{"compound": "uncovered (110) face of molybdenum", "system": "I atom (in I3Ti; bonded to Ti, and to 3 Mo of the surface; one of 3 alike) of reacted TiI4 (split into I3Ti (on Mo) and I (on Mo)), 0.89 nm⁻² coverage", "method": "r2SCAN+rVV10", "remark": "other products may be lower", "interatomic distance between bonded I and Ti atoms [Å]": 3.12, "d_min(I_ads–Mo_surf) [Å]": 2.87, "maximum bond length r_max(I–Mo_surf) [Å]": 2.95, "height above the topmost non-hydrogen atom of the adsorbate-free surface [Å]": 2.4}
{"compound": "alpha-alumina", "system": "complex of Mg incorporated on the Al sublattice and a Cu interstitial, charge state +1, total spin 1/2, approximate point group C1", "method": "PBEsol on HSE06 geometries", "total spin-up minus spin-down population of the Al atoms [electrons]": 0.01, "total spin-up minus spin-down population of the Cu atoms [electrons]": 0.57, "total spin-up minus spin-down population of the Mg atoms [electrons]": 0.00, "total spin-up minus spin-down population of the O atoms [electrons]": 0.43}
{"compound": "Mg on Zr's site in amorphous Zr41Si11N48", "system": "mean over sites", "method": "PBEsol on r2SCAN geometries", "remark": "not checked against measurements; a learned potential made the glass; some hops differ from the host atom's; sites were chosen for an easy hop of the host's atom", "energy gained on bringing a Zr vacancy from far away to a neighbouring site [eV]": -0.43, "excess activation energy of vacancy-mediated hopping over Zr's own (hop barrier difference less vacancy binding) [eV]": -1.13}
{"compound": "nucleophilic cleavage by F⁻ of the Si–N bond in the SiF3-N(SiH3)2 cluster model of Si3N4 in aqueous media", "system": "2 additional explicit water molecules, 1 M etchant, associative mechanism", "method": "LC-ωPBE-D3(BJ)/SMD//B3LYP-D4", "remark": "this method missed its lab check", "relative Gibbs energy of the post-reaction complex (25 °C, separated reactants as zero) [kJ/mol]": -63.6}
{"compound": "reaction Ta((CH3)3CN)(HN(CH3)2)(N(CH3)2)2(NH)* → Ta((CH3)3CN)(N(CH3)2)2(NH)* + HN(CH3)2* on N-terminated ε-TaN(10-11)", "method": "harmonic transition-state theory on optB88-vdW//rev-vdW-DF2", "remark": "the same calculation in rev-vdW-DF2 missed its lab check on barriers; only an estimate, as no saddle converged", "log10(kf/s⁻¹) at 200 °C": 6.9, "log10(kf/s⁻¹) at 300 °C": 8.0, "log10(kf/s⁻¹) at 400 °C": 8.8, "log10 of the backward rate constant in site⁻¹ s⁻¹ at 300 °C and unit coverages": -9.0}
{"compound": "amorphous In-Ga-Zn oxide (In:Ga:Zn = 3:2:1)", "system": "Zn atom (neighbours O at 1.98, 1.99, 2.01 and 2.01 Å; nearest metal Ga at 3.29 Å; 2.78 Å from the defect) at interstitial H (charge +1; as a hydroxyl; nearest metals Ga at 2.5 Å, In at 2.7 Å, Zn at 2.8 Å, Ga at 3.1 Å and In at 3.1 Å)", "method": "HSE06 on r2SCAN geometries", "remark": "such values missed their lab check; a learned potential made the glass; includes a lasting rearrangement of the glass", "QCC C_Q for Zn-67 [MHz]": -11.9, "quadrupole asymmetry parameter η": 0.62}
{"compound": "monoclinic hafnium oxide", "system": "complex of Y incorporated on the Hf sublattice and Y incorporated on the Hf sublattice, charge -1, spin 1/2, about C1 symmetry, nucleus: Y with 7 O at 2.17 to 2.31 Å, part of the defect, 2.26 Å from the atom with the most spin", "method": "DD-PBE0 on HSE06 geometries", "remark": "a lower, rearranged state exists; the isotropic part lacks core polarization", "A_iso(⁸⁹Y) [MHz]": 3.93, "⁸⁹Y dipolar hyperfine coupling constant T (A∥ = A_iso + 2T) [MHz]": -0.29}
{"compound": "Sc2O3 cluster model ScCl2(H2O)-OSc(OH)2(H2O) in the intermediate state of its Sc–O bond-breaking reaction with F⁻ in water", "system": "3 further explicit waters, etchant at 1 mol/L, a path on which the metal first binds the new group; at this point: with the bond whole and a new group other than water on the metal", "method": "ωB97M-V/SMD//B3LYP-D4", "Sc–O(leaving group) Wiberg bond index": 0.48, "intrinsic atomic orbital partial charge on the central scandium atom [e]": 1.18, "intrinsic atomic orbital (IAO) charge of the departing oxygen [e]": -0.85, "Wiberg bond order of the new Sc–F bond": 0.63}
{"compound": "Si(111)-(2×2) with adatoms, clean", "system": "reaction Si3H8(g) → SiH(SiH3)2* + H* (dissociative adsorption; SiH(SiH3)2 goes to the Si adatom and H to the Si rest atom) at an adatom and the nearest rest atom (bare Si and bare Si), cell area 1.54 nm²", "method": "rev-vdW-DF2//r2SCAN+rVV10", "remark": "r2SCAN+rVV10 missed its lab check on barriers", "intrinsic activation energy (adsorbed state to transition state) [eV]": 0.55, "transition-state energy relative to the separated reactants [eV]": 0.06, "reverse barrier [eV]": 2.09, "overall energy barrier (largest rise from any state to a subsequent one) [eV]": 0.55}
{"compound": "amorphous In-Ga-Zn oxide (In:Ga:Zn = 2:1:3)", "system": "O atom (bonded to 1 In, 1 Ga and 2 Zn at 1.91 to 2.17 Å), defect-free, quenched sample 3", "method": "LAK on r2SCAN geometries", "remark": "such values missed their lab check; a learned potential made the glass; the sign means little, as η is near 1", "oxygen-17 quadrupolar coupling C_Q [MHz]": -2.45}
{"compound": "monoclinic zirconia", "space_group": "P2_1/c", "system": "complex of La incorporated on the Zr sublattice and Ti incorporated on the Zr sublattice, charge 0, spin 1/2, about C1 symmetry, nucleus: La with 7 O at 2.24 to 2.50 Å, part of the defect, 4.49 Å from the atom with the most spin", "method": "PBEsol on HSE06 geometries", "remark": "a lower, rearranged state exists; the isotropic part lacks core polarization", "¹³⁹La isotropic hyperfine coupling constant [MHz]": 51.2, "anisotropic ¹³⁹La hyperfine coupling constant b (A∥ = a + 2b) [MHz]": 18.2}
{"compound": "interstitial C defect in the near-interface region of a SiO2/4H-SiC(1-100) stack", "system": "located 0.6 Å from interface 2 within a-SiO2, at q = +2 bonded to 1 C + 1 O, at q = -2 bonded to 1 C + 2 Si", "method": "DFT-HSE06", "remark": "one site in one model; this method missed its lab check", "vertical (+2 → +1) level relative to the valence band maximum of 4H-SiC [eV]": 1.96, "structural relaxation energy after vertical charging, q = +2 to q = +1 [eV]": 1.57, "configuration coordinate displacement ΔQ for the +2/+1 transition [amu^½ Å]": 2.1}
{"compound": "parallel bilayer of CdI2-type ZnBr2 on SnSe2 sliding from AbC AbC to AbC BcA stacking", "system": "stacking sequence read from the bottom up, capital letters denote anions, lattice-matched by strain", "method": "r2SCAN+rVV10", "remark": "not checked against measurements; rough, as the fitted sliding curve is poor", "interlayer slip barrier from AbC AbC stacking [meV per unit cell]": 14.58, "ΔEb/A for sliding out of AbC AbC stacking [meV/Å^2]": 1.179, "sliding barrier starting from the AbC BcA stacking configuration [meV per unit cell]": 10.11}
{"compound": "MoN", "space_group": "Pnma", "system": "P trapped at a vacancy of N", "method": "PBEsol on rescaled r2SCAN geometries", "remark": "not checked against measurements; the small cell strains the interstitial, raising its energy", "log10 of the vacancy concentration per host atom required to trap 50% of the P at 100 °C": -58.4, "log10 of the vacancy concentration per host atom required to trap 50% of the P at 400 °C": -32.3, "log10 of the vacancy concentration per host atom required to trap 50% of the P at 800 °C": -20.3}
{"compound": "a-Ga-Zn-O (cation ratio Ga:Zn = 1:1)", "system": "O atom (bonded to 1 Ga and 3 Zn; 3.00 Å from the defect) at an O vacancy (charge 0; the missing O was bonded to 2 Ga and 1 Zn; nearest metals Ga at 1.2 Å, Ga at 1.7 Å, Zn at 2.7 Å, Ga at 3.1 Å and Zn at 3.3 Å)", "method": "DFT-r2SCAN", "remark": "such values missed their lab check; a learned potential made the glass", "oxygen-17 quadrupolar coupling C_Q [MHz]": 2.86, "quadrupole asymmetry parameter η": 0.41}
{"compound": "a-In-Ga-O (cation ratio In:Ga = 1:2)", "system": "O atom (bonded to 2 In and 2 Ga; to 1 In and 2 Ga without the defect; 3.57 Å from the defect) at an O vacancy with one H 3.6 Å away (charge -1; as H on metal; the missing O was bonded to 1 In and 2 Ga; the metals nearest to the vacant site are In at 1.5 Å, Ga at 1.7 Å, In at 2.5 Å, Ga at 3.0 Å and Ga at 3.3 Å)", "method": "HSE06 on r2SCAN geometries", "remark": "such values missed their lab check; a learned potential made the glass; metals trap two of the electrons, and in HSE06 such forms are almost never as stable as charge +1", "oxygen-17 quadrupolar coupling C_Q [MHz]": 2.50}